First-principles data

compound  space group  method  result  lab value
Ti2ReN4  P4/nmm  DFT (PBEsol)  ρ_calc 7.86 g cm⁻³; decomposition energy (negative if stable) 129 meV/atom; density of states at the Fermi energy 0.28 per eV per atom  -
molybdenum borocarbide (Mo2BC)  Cmcm  DFT (r2SCAN)  ρ_calc 8.63 g cm⁻³; decomposition energy (negative if stable) 63 meV/atom; cohesive energy of the solid 6.55 eV per atom; density of states at the Fermi energy 0.36 per eV per atom  density 8.74 g/cm³ (from unit cell)
Ba2LaSF5  P4/nmm  DFT (r2SCAN)  ρ_calc 5.13 g cm⁻³; decomposition energy (negative if stable) 34 meV/atom; cohesive energy of the solid 5.62 eV per atom  -
Ca3Cd2As2S2  R-3m  r²SCAN+rVV10  ρ_calc 4.38 g cm⁻³; decomposition energy (negative if stable) 38 meV/atom; cohesive energy of the solid 3.88 eV per atom  -
TiVTe2  P-3m1  r²SCAN+rVV10  ρ_calc 6.38 g cm⁻³; decomposition energy (negative if stable) 43 meV/atom; cohesive energy of the solid 4.40 eV per atom  -
Y7TcSi8O28  P1  DFT (r2SCAN)  ρ_calc 4.13 g cm⁻³; decomposition energy (negative if stable) 54 meV/atom; cohesive energy of the solid 6.76 eV per atom  -
CuAlSn2As4  I-42m  DFT (r2SCAN)  ρ_calc 5.25 g cm⁻³; decomposition energy (negative if stable) 2 meV/atom; cohesive energy of the solid 3.42 eV per atom  -
Hf3SnN2  P6_3/mmc  DFT (r2SCAN)  ρ_calc 12.71 g cm⁻³; cohesive energy of the solid 6.68 eV per atom; density of states at the Fermi energy 0.243 per eV per atom  -
K7Ga9S16  P-1  r²SCAN+rVV10  ρ_calc 3.01 g cm⁻³; decomposition energy (negative if stable) 29 meV/atom; cohesive energy of the solid 3.76 eV per atom  -
Zr3GeO8  I-42m  DFT (r2SCAN)  ρ_calc 5.96 g cm⁻³; decomposition energy (negative if stable) 2 meV/atom; cohesive energy of the solid 6.89 eV per atom  -
MnAlAs2  P3m1  DFT (r2SCAN)  ρ_calc 4.61 g cm⁻³; decomposition energy (negative if stable) 207 meV/atom; cohesive energy of the solid 3.47 eV per atom; density of states at the Fermi energy 0.25 per eV per atom  -
Fe4CoSb4  I4/m  DFT (r2SCAN)  ρ_calc 7.53 g cm⁻³; decomposition energy (negative if stable) 141 meV/atom; cohesive energy of the solid 3.65 eV per atom; density of states at the Fermi energy 0.48 per eV per atom  -
PtSbI  P4_2/mmc  r²SCAN+rVV10  ρ_calc 8.31 g cm⁻³; cohesive energy of the solid 3.83 eV per atom; density of states at the Fermi energy 0.198 per eV per atom  -
MoTeO6  P2_1  r²SCAN+U  ρ_calc 5.49 g cm⁻³; decomposition energy (negative if stable) 15 meV/atom  -
AcTaO4  P2/c  r²SCAN+rVV10  ρ_calc 8.95 g cm⁻³; decomposition energy (negative if stable) 38 meV/atom; cohesive energy of the solid 7.47 eV per atom  -
RbY5Te14  P21/m  r²SCAN+rVV10  ρ_calc 5.93 g cm⁻³; cohesive energy of the solid 4.06 eV per atom  -
MnHf3Se7  R-3  r²SCAN+rVV10  ρ_calc 6.77 g cm⁻³; decomposition energy (negative if stable) 57 meV/atom; cohesive energy of the solid 5.23 eV per atom  -
orthorhombic calcium metagermanate perovskite  -  DFT (PBEsol)  ρ_calc 5.13 g cm⁻³; decomposition energy (negative if stable) 48 meV/atom  density 5.17 g/cm³ (perovskite)
Ti4Ta2Sn3C4  P-6m2  DFT (LDA)  ρ_calc 8.84 g cm⁻³; decomposition energy (negative if stable) -30 meV/atom; density of states at the Fermi energy 0.36 per eV per atom  -
ZnBe3Te4  Pmn2_1  r²SCAN+rVV10  ρ_calc 5.27 g cm⁻³; decomposition energy (negative if stable) 12 meV/atom; cohesive energy of the solid 3.39 eV per atom  -
Sc17SnSe18S18  P1  DFT (r2SCAN)  ρ_calc 4.08 g cm⁻³; decomposition energy (negative if stable) 86 meV/atom; cohesive energy of the solid 4.77 eV per atom  -
Fe4As2O9  P321  r²SCAN+U  ρ_calc 4.43 g cm⁻³; decomposition energy (negative if stable) 32 meV/atom  -
CsNaCa2Re2O10  P4/nmm  DFT (PBEsol)  ρ_calc 4.50 g cm⁻³; decomposition energy (negative if stable) 5 meV/atom  -
rubidium tetrachlorozincate (Rb2ZnCl4)  Pnma  r²SCAN+rVV10  ρ_calc 3.07 g cm⁻³; decomposition energy (negative if stable) -19 meV/atom; cohesive energy of the solid 3.22 eV per atom  -
Gd12Mg3Al10Si6O48  R-3  DFT (r2SCAN)  ρ_calc 5.89 g cm⁻³; decomposition energy (negative if stable) 26 meV/atom; cohesive energy of the solid 6.64 eV per atom  -
NdAlO3  R-3c  DFT (r2SCAN)  ρ_calc 6.86 g cm⁻³; decomposition energy (negative if stable) -74 meV/atom  density 7030 kg/m³
BaHfGe3O9  P321  DFT (r2SCAN)  ρ_calc 5.44 g cm⁻³; decomposition energy (negative if stable) 250 meV/atom; cohesive energy of the solid 5.49 eV per atom  -
SrY3Si4  Pmmn  DFT (r2SCAN)  ρ_calc 4.20 g cm⁻³; decomposition energy (negative if stable) 24 meV/atom; cohesive energy of the solid 4.89 eV per atom; density of states at the Fermi energy 0.45 per eV per atom  -
La2RuCu2  Cmcm  DFT (r2SCAN)  ρ_calc 7.68 g cm⁻³; decomposition energy (negative if stable) 39 meV/atom; cohesive energy of the solid 4.57 eV per atom; density of states at the Fermi energy 0.60 per eV per atom  -
KLi2Al3Si2O10  C2  DFT (r2SCAN)  ρ_calc 2.40 g cm⁻³; decomposition energy (negative if stable) 67 meV/atom; cohesive energy of the solid 5.87 eV per atom  -
zinc blende potassium chloride  -  r²SCAN+rVV10  ρ_calc 1.47 g cm⁻³; cohesive energy of the solid 3.23 eV per atom  KCl (Fm-3m): cohesive energy 669 kJ/mol (enthalpy of atomization); KCl (sylvite, Fm-3m): density 1.99 g/cm³ (specific gravity)
NbPtAl  F-43m  DFT (r2SCAN)  ρ_calc 9.47 g cm⁻³; decomposition energy (negative if stable) 20 meV/atom; cohesive energy of the solid 6.03 eV per atom  -